DFT-r2SCAN gives an O atom (bonded to 2 In and 1 Ga; 3.13 Å from the defect) at an O vacancy (charge +2; the missing O was bonded to 2 In and 2 Ga; nearest metals In at 2.1 Å, Ga at 2.2 Å, In at 2.2 Å, Ga at 2.5 Å and Ga at 3.7 Å) in indium gallium oxide (amorphous, 2 In per 1 Ga) (remark: not checked against measurements; a learned potential made the glass; without the cell's charged background, about 0.2 eV higher per unit of positive charge; with the core hole its sign may differ) an initial-state O 1s core-level binding energy shift relative to the O average in the defect-free film of -0.40 eV and an O 1s BE shift (initial state only, same atom, defective minus pristine) of 0.27 eV.
DFT-r2SCAN gives an O atom (bonded to 3 Ga and 1 Zn; 3.46 Å from the defect) at an O vacancy (charge 0; the missing O was bonded to 2 Ga and 2 Zn; nearest metals Ga at 1.6 Å, Ga at 1.8 Å, Zn at 2.5 Å, Zn at 2.6 Å and Zn at 2.8 Å) in gallium zinc oxide (amorphous, 2 Ga per 1 Zn) (remark: not checked against measurements; a learned potential made the glass; with the core hole its sign may differ) an initial-state O 1s core-level binding energy shift relative to the O average in the defect-free film of -0.38 eV and an O 1s BE shift (initial state only, same atom, defective minus pristine) of -0.23 eV.